Simulation summary

## Cs3Cu8Se6 (space group C2/m), +1% biaxial strain in the (001) plane
DFT (PBEsol) results
E<sub>strain</sub>: 0.991 meV atom⁻¹
average of the two in-plane principal stresses (tension taken as positive): 0.869 GPa

## Hg2Zn5S6Se (space group R3m), -1.5% biaxial strain in the (0001) plane
MACE-MPA-0 (machine-learned potential) results
E<sub>strain</sub>: 3.417 meV atom⁻¹
average of the two in-plane principal stresses (tension taken as positive): -1.659 GPa

## silica (space group No. 180), +0.5% biaxial strain in the (0001) plane
non-SCC DFTB (tight binding) results
E<sub>strain</sub>: 0.281 meV atom⁻¹
average of the two in-plane principal stresses (tension taken as positive): 0.692 GPa

## AlGaInN<sub>3</sub> (space group No. 156), +1.2% uniaxial strain along [0001]
DFT (PBEsol) results
E<sub>strain</sub>: 1.746 meV atom⁻¹
uniaxial stress (+ tensile, − compressive): 3.889 GPa

## Ni<sub>3</sub>Ru<sub>3</sub>ZrSc (space group No. 115), +1.6% uniaxial strain along [110]
PET-OMat-S (machine-learned potential) results
E<sub>strain</sub>: 1.924 meV atom⁻¹
uniaxial stress (+ tensile, − compressive): 2.675 GPa

## MgZnSSe (space group P3m1), +1.2% biaxial strain in the (0001) plane
MACE-MPA-0 (machine-learned potential) results
E<sub>strain</sub>: 2.179 meV atom⁻¹
average of the two in-plane principal stresses (tension taken as positive): 1.221 GPa

## Al<sub>3</sub>YIn<sub>2</sub>N<sub>6</sub> (space group No. 8), +1% biaxial strain in the (001) plane
DFT (PBEsol) results
E<sub>strain</sub>: 1.971 meV atom⁻¹
average of the two in-plane principal stresses (tension taken as positive): 2.489 GPa

## ZnMgO<sub>2</sub> (space group No. 166), -1% uniaxial strain along [0001]
DFT (PBEsol) results
E<sub>strain</sub>: 0.858 meV atom⁻¹
uniaxial stress (+ tensile, − compressive): -2.705 GPa

## Zr<sub>2</sub>PbSrO<sub>6</sub> (space group No. 121), +1% uniaxial strain along [100]
DFT (PBEsol) results
E<sub>strain</sub>: 0.720 meV atom⁻¹
uniaxial stress (+ tensile, − compressive): 1.861 GPa

## 19H-SiC (space group P3m1), +3% uniaxial strain along [0001]
DFT (PBEsol) results
E<sub>strain</sub>: 14.86 meV atom⁻¹
uniaxial stress (+ tensile, − compressive): 15.15 GPa

## W7Mo (space group C2/m), +0.8% uniaxial strain along [010]
GFN1-xTB (tight binding) results
E<sub>strain</sub>: 1.128 meV atom⁻¹
uniaxial stress (+ tensile, − compressive): 2.740 GPa

## thallium bismuth sulfide (space group No. 166), -3.6% uniaxial strain along [11-20]
PET-OMat-S (machine-learned potential) results
E<sub>strain</sub>: 5.740 meV atom⁻¹
uniaxial stress (+ tensile, − compressive): -1.839 GPa

## NiFe (space group P4mm), -1.5% biaxial strain in the (001) plane
EAM (force field) results
E<sub>strain</sub>: 2.237 meV atom⁻¹
average of the two in-plane principal stresses (tension taken as positive): -2.469 GPa

## TaTi<sub>2</sub>HfN<sub>4</sub> (space group No. 156), +3.6% shear strain between [0001] and [1-100]
PET-OMAD-S (machine-learned potential) results
E<sub>strain</sub>: 4.846 meV atom⁻¹
tangential stress: 4.189 GPa

## AlInCu<sub>2</sub>O<sub>4</sub> (space group No. 12), -1% biaxial strain in the (001) plane
SevenNet-0 (machine-learned potential) results
E<sub>strain</sub>: 2.006 meV atom⁻¹
average of the two in-plane principal stresses (tension taken as positive): -2.614 GPa

## Ge<sub>4</sub>SSe<sub>3</sub> (space group No. 6), +1.2% uniaxial strain along [100]
rVV10 results
E<sub>strain</sub>: 0.201 meV atom⁻¹
uniaxial stress (+ tensile, − compressive): 0.216 GPa

## InGaSSe (space group R3m), +0.8% biaxial strain in the (0001) plane
PBE+D3(BJ) results
E<sub>strain</sub>: 0.891 meV atom⁻¹
average of the two in-plane principal stresses (tension taken as positive): 0.770 GPa

## tin telluride (space group No. 63), -1% uniaxial strain along [100]
rev-vdW-DF2 results
E<sub>strain</sub>: 0.436 meV atom⁻¹
uniaxial stress (+ tensile, − compressive): -0.448 GPa

## Bi<sub>2</sub>Sb<sub>2</sub>Se<sub>3</sub>Te<sub>3</sub> (space group No. 160), -3% biaxial strain in the (0001) plane, other dimensions held
PBE+D4 results
E<sub>strain</sub>: 19.92 meV atom⁻¹
average of the two in-plane principal stresses (tension taken as positive): -3.806 GPa

## lanthanum aluminate (space group No. 140), +3% shear strain between [110] and [001]
DFT (PBEsol) results
E<sub>strain</sub>: 3.339 meV atom⁻¹
tangential stress: 3.966 GPa

## wurtzite MgO (space group P63mc), +3% biaxial strain in the (11-20) plane
DFT (PBEsol) results
E<sub>strain</sub>: 10.54 meV atom⁻¹
average of the two in-plane principal stresses (tension taken as positive): 5.081 GPa

## Ti<sub>3</sub>SrBa<sub>2</sub>O<sub>9</sub> (space group No. 65), -2% biaxial strain in the (001) plane
DFT (PBEsol) results
E<sub>strain</sub>: 12.36 meV atom⁻¹
average of the two in-plane principal stresses (tension taken as positive): -8.119 GPa

## IrFe<sub>2</sub>OsTa<sub>4</sub> (space group No. 166), -2.4% uniaxial strain along [0001]
PET-OMat-S (machine-learned potential) results
E<sub>strain</sub>: 6.742 meV atom⁻¹
uniaxial stress (+ tensile, − compressive): -5.916 GPa

## NiMgO<sub>2</sub> (space group No. 166), +1.2% biaxial strain in the (0001) plane
rigid-ion Morse (force field) results
E<sub>strain</sub>: 2.981 meV atom⁻¹
average of the two in-plane principal stresses (tension taken as positive): 4.171 GPa

## In<sub>3</sub>BiO<sub>6</sub> (space group No. 146), +2.4% biaxial strain in the (11-20) plane, other dimensions held
MACE-MPA-0 (machine-learned potential) results
E<sub>strain</sub>: 13.47 meV atom⁻¹
average of the two in-plane principal stresses (tension taken as positive): 6.065 GPa

## Bi2Te3, sheet, -0.5% biaxial strain in its plane
DFT (PBEsol) results
E<sub>strain</sub>: 0.366 meV atom⁻¹
avg. in-plane σ<sub>2D</sub> (tension > 0): -0.351 N/m

## AgO<sub>4</sub>I (space group No. 121), -2% biaxial strain in the (001) plane
vdW-DF results
E<sub>strain</sub>: 2.709 meV atom⁻¹
average of the two in-plane principal stresses (tension taken as positive): -1.305 GPa

## Ba3Ag2 (space group R-3), -2% uniaxial strain along [11-20]
MACE-MPA-0 (machine-learned potential) results
E<sub>strain</sub>: 0.891 meV atom⁻¹
uniaxial stress (+ tensile, − compressive): -0.351 GPa

## Nb2O5 (space group Pmm2), +3% biaxial strain in the (001) plane
PET-MAD-S 1.6 (machine-learned potential) results
E<sub>strain</sub>: 20.80 meV atom⁻¹
average of the two in-plane principal stresses (tension taken as positive): 8.647 GPa

## SnCu<sub>3</sub> (space group No. 194), +3% uniaxial strain along [1-100]
r2SCAN+D3(BJ)-ATM results
remark: doubtful: the k-mesh, or the interpolation on it, may be too coarse
E<sub>strain</sub>: 2.620 meV atom⁻¹

## InCuCo (space group No. 156), +1% biaxial strain in the (0001) plane
MACE-MPA-0 (machine-learned potential) results
E<sub>strain</sub>: 2.313 meV atom⁻¹
average of the two in-plane principal stresses (tension taken as positive): 2.528 GPa

## antimony trisulfide, 2D sheet, -2% biaxial strain in its plane
DFT (PBE) results
E<sub>strain</sub>: 4.451 meV atom⁻¹
avg. in-plane σ<sub>2D</sub> (tension > 0): -1.085 N/m